CuI2Br (P2_1/m), (110) surface, 11.2 Å slab
functional: r2SCAN+D3(BJ)-ATM
surface energy: 0.24 J/m²

ordered Mg0.5Cd0.5S (Pna2_1), (100) surface, 10.6 Å slab
functional: MS-PBEl
remark: doubtful: it includes the strain energy of another functional's geometry
surface energy: 0.42 J/m²